First-principles data

[rev-vdW-DF2] adsorbed CH3NHCCH → adsorbed CH3NCCH + adsorbed H on θ-CuAl2(101) with Al/Cu termination (remark: the surface itself rearranges): d(N–H) at the transition state for the bond being cleaved = 1.58 angstrom, imaginary frequency of the transition state (magnitude, rigid slab) = 1088 cm⁻¹, Bader charge on the adsorbate in the transition state (net) = -1.95 e, ZPE difference between transition state and initial state = -0.23 eV
[rev-vdW-DF2] loss of one H atom from adsorbed N2H4 to the Mo(110) surface, leaving NH2NH* and H*, at a CH2CHCHCH2 precoverage of 1.8 per nm², surface cell area 1.12 nm² (remark: the layer has a lower arrangement that the search missed): d(N–H) at the transition state for the bond being cleaved = 1.39 angstrom, imaginary frequency of the transition state (magnitude, rigid slab) = 1343 cm⁻¹, Bader charge on the adsorbate in the transition state (net) = -0.41 e, ZPE difference between transition state and initial state = -0.22 eV